First-principles data

[r2SCAN meta-GGA] V2Pd3(001) in Cmcm, no. 63, 8.7 Å film: surface energy = 1.73 J/m²
[PET-OMAD-S (machine-learned potential)] Ca3Ag2(100) in P4/mbm, no. 127, 8.0 Å film: surface energy = 0.64 J/m²
[GGA-PBEsol] Rh3Al(100) in I4/mmm, no. 139, 3.8 Å film: surface energy = 2.58 J/m²
[GGA-PBEsol] HgZnS2(010) in Pmc2_1, no. 26, 20.7 Å film: surface energy = 0.26 J/m²